First-principles data

AsO2 [P-1] by r2SCAN+rVV10 -> number of electrons in occupied 4s states per As atom 1.0, normalized first moment of the occupied As 4s projected density of states about the VBM -7.82 eV, number of electrons in occupied 4p states per As atom 1.4, normalized first moment of the occupied As 4p projected density of states about the VBM -4.70 eV, number of electrons in occupied 2p states per O atom 4.9, normalized first moment of the occupied O 2p projected density of states about the VBM -3.14 eV